When amorphous Si85Y9Al6 oxynitride with 37% N is calculated with r2SCAN with HSE06's shift (remark: a learned potential made the glass), the calculated band gap energy by the Tauc method is 4.82 eV and the n at 633 nm is 1.722. When amorphous aluminum silicon oxide (Al0.56Si0.44O1.72) is calculated with r2SCAN with HSE06's shift (remark: a learned potential made the glass), the calculated band gap energy by the Tauc method is 6.21 eV and the n at 633 nm is 1.596. We ran r2SCAN with HSE06's shift on amorphous Si17Te83 (remark: a learned potential made the glass; this method failed a lab check: Tauc gap, between like materials) and found that its calculated band gap energy by the Tauc method is 0.721 eV. When amorphous silicon phosphorus calcium oxide (Si0.71P0.18Ca0.11O1.98) is calculated with r2SCAN with HSE06's shift (remark: a learned potential made the glass), the calculated band gap energy by the Tauc method is 7.26 eV and the n at 633 nm is 1.497. When amorphous lanthanum aluminum hafnium niobium oxide (La0.38Al0.3Hf0.17Nb0.15O1.735) is calculated with r2SCAN with HSE06's shift (remark: a learned potential made the glass), the calculated band gap energy by the Tauc method is 4.80 eV and the n at 633 nm is 1.985. We ran r2SCAN with HSE06's shift on amorphous SiAlON (21.7 at.% Si, 19.2 at.% Al, 33.1 at.% O and 26 at.% N) (remark: a learned potential made the glass) and found that its calculated band gap energy by the Tauc method is 5.26 eV and its n at 633 nm is 1.785. We ran r2SCAN with HSE06's shift on amorphous aluminum titanium silicon oxide (Al0.67Ti0.26Si0.07O1.665) (remark: a learned potential made the glass) and found that its calculated band gap energy by the Tauc method is 4.43 eV and its n at 633 nm is 1.864. We ran r2SCAN with HSE06's shift on amorphous lanthanum bismuth titanium silicon oxide (La0.36Bi0.3Ti0.23Si0.11O1.67) (remark: a learned potential made the glass) and found that its calculated band gap energy by the Tauc method is 3.85 eV and its n at 633 nm is 2.171. When amorphous aluminum silicon potassium oxide (Al0.71Si0.18K0.11O1.48) is calculated with r2SCAN with HSE06's shift (remark: a learned potential made the glass), the calculated band gap energy by the Tauc method is 5.75 eV and the n at 633 nm is 1.593. When amorphous lanthanum hafnium titanium oxide (La0.55Hf0.28Ti0.17O1.725) is calculated with r2SCAN with HSE06's shift (remark: a learned potential made the glass), the calculated band gap energy by the Tauc method is 4.73 eV and the n at 633 nm is 2.094. We ran r2SCAN with HSE06's shift on amorphous Ge43Te38Se19 (remark: a learned potential made the glass; this method failed a lab check: Tauc gap, between like materials) and found that its calculated band gap energy by the Tauc method is 0.542 eV. We ran r2SCAN with HSE06's shift on amorphous titanium tantalum barium oxide (Ti0.45Ta0.38Ba0.17O2.02) (remark: a learned potential made the glass) and found that its calculated band gap energy by the Tauc method is 4.28 eV and its n at 633 nm is 2.153. When amorphous Te-Sb (37 at.% Sb, balance Te) is calculated with r2SCAN with HSE06's shift (remark: a learned potential made the glass; this method failed a lab check: Tauc gap, between like materials), the calculated band gap energy by the Tauc method is 0.666 eV. When amorphous germanium tantalum tellurium oxide (Ge0.39Ta0.26Te0.35O2.13) is calculated with r2SCAN with HSE06's shift (remark: a learned potential made the glass), the calculated band gap energy by the Tauc method is 4.25 eV and the n at 633 nm is 1.944. We ran r2SCAN with HSE06's shift on amorphous yttrium hafnium tantalum oxide (Y0.51Hf0.38Ta0.11O1.8) (remark: a learned potential made the glass) and found that its calculated band gap energy by the Tauc method is 5.34 eV and its n at 633 nm is 2.021. We ran r2SCAN with HSE06's shift on amorphous La27Te73 oxide (remark: a learned potential made the glass) and found that its calculated band gap energy by the Tauc method is 3.76 eV and its n at 633 nm is 2.066. We ran r2SCAN with HSE06's shift on amorphous Te-Se-Ge-Ag (23 at.% Se, 22 at.% Ge and 6 at.% Ag, balance Te) (remark: a learned potential made the glass; this method failed a lab check: Tauc gap, between like materials) and found that its calculated band gap energy by the Tauc method is 0.608 eV. When amorphous SiAlBON (22 at.% Si, 12.2 at.% Al, 6.5 at.% B, 33.2 at.% O and 26 at.% N) is calculated with r2SCAN with HSE06's shift (remark: a learned potential made the glass), the calculated band gap energy by the Tauc method is 5.17 eV and the n at 633 nm is 1.756. When amorphous (Ti0.61Zr0.39)O2 is calculated with r2SCAN with HSE06's shift (remark: a learned potential made the glass), the calculated band gap energy by the Tauc method is 4.17 eV and the n at 633 nm is 2.336. We ran r2SCAN with HSE06's shift on amorphous As40Te31Se29 (remark: a learned potential made the glass; this method failed a lab check: Tauc gap, between like materials) and found that its calculated band gap energy by the Tauc method is 0.992 eV. When amorphous silicon niobium tantalum lead oxide (Si0.34Nb0.33Ta0.28Pb0.05O2.255) is calculated with r2SCAN with HSE06's shift (remark: a learned potential made the glass), the calculated band gap energy by the Tauc method is 4.53 eV and the n at 633 nm is 1.899. When amorphous tantalum gallium bismuth oxide (Ta0.52Ga0.26Bi0.22O2.02) is calculated with r2SCAN with HSE06's shift (remark: a learned potential made the glass), the calculated band gap energy by the Tauc method is 4.27 eV and the n at 633 nm is 2.103. We ran r2SCAN with HSE06's shift on amorphous SiAlMgBON (14.6 at.% Si, 12.4 at.% Al, 10.2 at.% Mg, 7.1 at.% B, 29.5 at.% O and 26.2 at.% N) (remark: a learned potential made the glass) and found that its calculated band gap energy by the Tauc method is 4.90 eV and its n at 633 nm is 1.806. When amorphous (Hf0.3Te0.7)O2 is calculated with r2SCAN with HSE06's shift (remark: a learned potential made the glass), the calculated band gap energy by the Tauc method is 3.70 eV and the n at 633 nm is 2.082.